First-principles data

[LC-ωPBE-D3(BJ)/SMD//B3LYP-D4] H3PO4-facilitated water attack on cluster-modeled SiGe (Si(GeH3)(OH)2-GeH3) with Si-Ge bond rupture in an aqueous medium, 3 additional explicit water molecules, 1 M etchant, associative mechanism (remark: this method missed its lab check): free energy of the pre-reaction complex with respect to the isolated reactants at 25 °C = 23.8 kJ mol⁻¹, ΔG_TS1 relative to the sum of the isolated reactants (Si–O bond making, T = 25 °C) = 74.5 kJ mol⁻¹, G_rel of the 1st intermediate (adduct, T = 25 °C, referenced to separated reactants) = 71.3 kJ mol⁻¹, free-energy change from the separated reactants to the second transition state (Si–Ge bond scission accompanied by hydrogen transfer) at 25 °C = 97.6 kJ mol⁻¹, Gibbs free energy change at 25 °C from the separated reactants to the second intermediate, with the bond broken and a new group bonded to the central atom = 82.5 kJ mol⁻¹, free energy of the third transition state (2 hydrogen transfers) relative to the isolated reactants at 25 °C = 82.7 kJ mol⁻¹
[r2SCAN+rVV10] atomic Cl adsorbed on α-cristobalite SiO2(101) with 4.9 OCH3 per nm², coverage of 0.61 nm⁻² (remark: at best metastable, as a reacted form is lower in r2SCAN+rVV10): surface deformation energy = 0.66 eV, interaction energy of adsorbate and substrate frozen in their adsorbed geometries = -1.36 eV, dispersion component of the adsorption energy from the nonlocal correlation functional = -0.11 eV, change in zero-point vibrational energy on adsorption = 0.02 eV, largest harmonic wavenumber of the adsorbed species = 235 cm^-1
[ωB97M-V//PBE0-D3(BJ)] gas-phase reaction Mg(iPr)Cl → MgCl + iPr (remark: not checked against measurements): bond-breaking enthalpy at 298 K = 220.4 kJ mol⁻¹, ΔG_rxn at 298 K and 1 bar = 172 kJ mol⁻¹, ΔG_rxn at 500 K and 1 bar = 139 kJ mol⁻¹, ΔG_rxn at 700 K and 1 bar = 105 kJ mol⁻¹
[r2SCAN+rVV10] freestanding (101)-oriented tetragonal HfO2 (P42/nmc) thin film with a thickness of 6 cation layers, indexed on a 3.6 × 3.6 × 5.2 Å cell, bare, doped with 1 Al for Hf and 1 F for O per 45 Å² cell, dopants in the second cation layer (remark: not checked against measurements; the doped film is only metastable; the k-mesh can miss a band edge): depth of the valence band maximum below the vacuum level of the face near the dopants = 6.56 eV, energy from the valence band maximum to the vacuum level at the far face = 7.16 eV, electron affinity E_ea of the film face nearer the dopant atoms = 2.33 eV, electron affinity (E_vac − E_C), far face = 2.93 eV, calculated band gap (counting any surface states) = 4.22 eV
[r2SCAN+rVV10] hydroxyl-covered α-Al2O3(0001) surface bearing 15.3 bridging OH groups nm⁻², reaction O-HfCl3* + H2O → O-HfCl2(OH)* + HCl (co-reactant's ligand exchange; following O-H* + HfCl4 → O-HfCl3* + HCl; the grafted Hf is bonded to one O and two OH of the surface), A = 1.37 nm² per surface cell: interatomic distance of the newly created Hf-O bond in the reaction product = 1.97 Å
[r²SCAN] dititanium nitride (Ti2N) (space group P42/mnm, No. 136), Cu interstitial migration: transition-state copper magnetic moment = 0.0 μ_B, saddle-point relaxation volume = 10.6 Å³, minimum Cu-Ti distance at the transition state = 2.19 Å, minimum Cu-N distance at the transition state = 2.49 Å
[transition-state theory on rev-vdW-DF2//r2SCAN+rVV10] amorphous Si3N4 with 4.3 NH2 and 4.3 NH per nm², Mo(CO)6 adsorbed on a full inhibitor layer of trichloro(propyl)silane (bound by Si(nPr)Cl3 + H* → SiC3H7Cl2* + HCl; 2.6 per nm²), 1.16 nm² cell (remark: not checked against measurements; one patch of a glass that a learned potential made; the slab has a lower form; with estimated vibrations): activation energy of non-dissociative desorption at 250 °C (Arrhenius) = 0.41 eV, log10(k_des/s⁻¹) for molecular desorption at 150 °C = 11.5, log10(k_des/s⁻¹) for molecular desorption at 250 °C = 12.4, log10(k_des/s⁻¹) for molecular desorption at 350 °C = 13.1
[HSE06] monoclinic HfO2 (space group P21/c), interstitial Co, in the lowest form on its migration path (remark: a rival form or path lies close; the supercell may bias an open shell's anisotropy; not checked against measurements): lowest eigenvalue of the elastic dipole tensor in charge state 0 (positive for lattice expansion) = 3.0 eV, intermediate eigenvalue of the elastic dipole tensor in charge state 0 (positive for lattice expansion) = 6.0 eV, maximum eigenvalue of the elastic dipole tensor P_ij for q = 0 (positive = expansive) = 14.8 eV
[HSE06] an O vacancy in amorphous In-Ga oxide (In:Ga = 3:1), mean over samples, Fermi level at the conduction band minimum, against ½O2 (remark: a learned potential made the glass; not checked against measurements): ΔE_f(min) + ΔE_m(long-range) for charge state +2 = 2.71 eV
[r2SCAN with HSE06 band edges] zinc-blende ZnS (space group F-43m, No. 216), Sb at the S position (remark: a charge may not be stable; this method missed its lab check): highest thermodynamically stable charge state = 2 e
[r2SCAN+rVV10] amorphous Ta2O5 with 4.7 OH per nm², MoOCl4 adsorbed, 1.27 nm² cell (remark: includes a surface proton's move; one patch of a glass that a learned potential made; the slab has a lower form): nearest-neighbor distance from the molecule's Mo to surface O = 2.03 Å, nearest-neighbor distance from the molecule's Cl to surface H = 2.07 Å, maximum fractional increase in the molecule's Mo-Cl bond length upon adsorption = 9 %, Bader charge of the adsorbate = -0.17 e
[LAK on r2SCAN geometries] amorphous InGaZnO4 of low density (5.53 g/cm³), Ga atom (neighbours O at 1.76, 1.77 and 1.80 Å; nearest metal Ga at 2.94 Å; 2.39 Å from the defect) at an O vacancy (charge +2; the missing O was bonded to 1 In, 1 Ga and 2 Zn; nearest metals Ga at 2.4 Å, In at 2.5 Å, Zn at 2.5 Å, Zn at 2.8 Å and Ga at 3.2 Å) (remark: such values missed their lab check; a learned potential made the glass): C_Q(⁷¹Ga) = 63.4 MHz, quadrupolar asymmetry parameter η_Q = 0.20
[r2SCAN+rVV10] Gd- and Nb-codoped o-Hf0.5Zr0.5O2 (Pca2₁), Gd at 12.5% and Nb at 12.5% of the cation sublattice, cell and ions relaxed to zero stress, single Hf12Zr12Gd4Nb4O64 SQS cell: V per cation = 34.10 Å³, average polar anion displacement relative to the fluorite structure = 0.285 Å
[scalar-relativistic r2SCAN] single gas-phase pair of neutral C and Ga atoms, lab energies for Ga on stationary C, classical scattering off the repulsive wall of the lowest electronic state found (remark: not checked against measurements): nuclear stopping cross section per target atom at a projectile energy of 680 eV = 359 eV Å², nuclear stopping cross section per target atom at a projectile energy of 2041 eV = 590 eV Å², nuclear stopping cross section per target atom at a projectile energy of 6805 eV = 932 eV Å², nuclear stopping cross section per target atom at a projectile energy of 20415 eV = 1160 eV Å²
[ωB97M-V//ωB97X-D3(BJ)] gas-phase dissociation Ru(allyl)2⁺ → Ru(allyl)⁺ + allyl (remark: not checked against measurements; unsure, as CCSD(T) disagrees): energy of dissociation at 0 K = 3.08 eV
[ωB97M-V//PBE0-D3(BJ)] gas-phase reaction TiH4 → TiH3 + H (remark: not checked against measurements): bond-breaking enthalpy at 298 K = 224.4 kJ mol⁻¹, ΔG_rxn at 298 K and 1 bar = 187 kJ mol⁻¹, ΔG_rxn at 500 K and 1 bar = 162 kJ mol⁻¹, ΔG_rxn at 700 K and 1 bar = 136 kJ mol⁻¹